DFT results

At the HSE06@PBE level, monoclinic ordered Mg0.375Cd0.125Zn0.5O [Pm, no. 6] shows a computed smallest direct gap of 2.837 eV.

According to DFT-PBEsol, rhombohedral ordered Mg0.5Zn0.5S [R-3m, no. 166] (on the lattice of MgZnSe2) has a computed smallest direct gap of 1.229 eV.

According to HSEsol, an atomically thin sheet of La2SSe2 has a computed smallest direct gap of 3.174 eV.

According to LDA (VWN), rutile SnO2 [P42/mnm] has a computed smallest direct gap of 0.495 eV. As measured, SnO2 (P42/mnm) has a band gap of 3.7 eV (rutile, 0 K).

According to MS2, ZrHfO4 [Pnc2] has a computed smallest direct gap of 4.830 eV.

At the B3LYP level, GeSiO4 [Cmmm] shows a computed smallest direct gap of 5.396 eV.

At the PBE0@PBE level, CdZnW2O8 [P2] (+1.2% uniaxial strain along [100]) shows a computed smallest direct gap of 5.490 eV.

According to HSE06@PBE, Pb2CO3Br2 [P4/mbm] (at 5 GPa) has a computed smallest direct gap of 3.676 eV.

At the DFT-HSE06 level, an atomically thin sheet of ordered SiNCl0.75Br0.25 shows a computed smallest direct gap of 4.097 eV.

According to HSE03, orthorhombic ordered Ba0.5Ca0.5TiO3 [Pmm2, no. 25] (+1.5% uniaxial strain along [010]) has a computed smallest direct gap of 3.395 eV.

According to DFT-PBEsol, pyrite-type ruthenium disulfide (-4.5% uniaxial strain along [111]) has a computed smallest direct gap of 0.816 eV. Experimentally, unstrained RuS2 (Pa-3) has a smallest direct gap of 1.85 eV.

According to mBJ, Mg4PbSiO8 [F-43m] (+2% biaxial strain in the (111) plane) has a computed smallest direct gap of 2.930 eV.

At the DFT (LDA) level, In2GaAlSe6 [Cm] shows a computed smallest direct gap of 0.745 eV.

According to vdW-DF, monoclinic LiBiO3 (lithium bismuthate) [P2_1/c, no. 14] has a computed smallest direct gap of 0.588 eV. As measured, LiBiO3 (Pccn) has an optical gap of 1.7 eV (diffuse reflectance).

According to DFT-PBEsol, trigonal ordered W0.5Mo0.5SeTe [P3m1, no. 156] has a computed smallest direct gap of 1.007 eV.

At the DFT-PBEsol level, monoclinic WSnO5 [Cc, no. 9] shows a computed smallest direct gap of 1.708 eV.

At the DFT-r2SCAN level, Ca2OsH6 [Fm-3m] (+2% biaxial strain in the (110) plane) shows a computed smallest direct gap of 2.991 eV.

According to HSE06@PBE, cubic lanthanum oxide [Ia-3, no. 206] (+2.4% biaxial strain in the (111) plane) has a computed smallest direct gap of 5.248 eV. Experimentally, La2O3 (C-form, Ia-3) has an optical gap of 5.6 eV (film, onset of strong absorption, UV absorption edge).

According to DFT-HSE06, an atomically thin sheet of ordered W0.5Mo0.5S2 (+1% biaxial strain in its plane) has a computed smallest direct gap of 2.248 eV.

According to DFT-PBEsol, wurtzite LaN [P63mc] has a computed smallest direct gap of 1.389 eV.

At the GW (G0W0@PBE) level, trigonal ordered Na0.75Li0.25S [P-3m1, no. 164] (+2.4% biaxial strain in the (0001) plane, other dimensions held) shows a computed smallest direct gap of 3.021 eV.

At the DFT-PBE level, monoclinic ordered Ge0.5Si2.5N4 [Pm, no. 6] (-1.2% biaxial strain in the (001) plane) shows a computed smallest direct gap of 4.137 eV.

According to DFT-PBEsol, cubic BiHfSrKO6 [F-43m, no. 216] (+0.75% biaxial strain in the (001) plane) (remark: doubtful) has a computed smallest direct gap of 1.615 eV.

At the DFT-PBE level, a sheet of SnSSe (+1.5% biaxial strain in its plane) shows a computed smallest direct gap of 1.360 eV.